| formula | space group | system | method | remark | result |
|---|---|---|---|---|---|
| La₆GeTe₃S₂ | C2/m | +2.4% uniaxial strain parallel to [010] | r²SCAN | - | density of states within about 0.4 eV of the Fermi level 0.471 states/eV per atom; energy relative to the unstrained cell 3.876 meV/atom; uniaxial stress, positive in tension 1.637 GPa |
| PtMn | P4/mmm | +3% biaxial strain in the (100) plane | PBEsol | - | net moment 0.00 μB per atom |
| FePd₄Ni₄ | C2/m | +2% isotropic strain within the (100) plane | HSE06 | doubtful: the cells may be in different spin or electronic states, so their differences needn't come from the stated change | net moment 0.89 μB per atom |
| Cr2P | Fm-3m | - | PBEsol | - | density of states within about 0.4 eV of the Fermi level 1.208 states/eV per atom; spin polarisation near the Fermi level 42.99 %; shear modulus (Hill average) 43.63 GPa; Young's modulus (Hill average) 120.3 GPa; highest zone-centre vibration of the computed cell 418.7 cm⁻¹; largest spin moment on one atom 1.557 μB |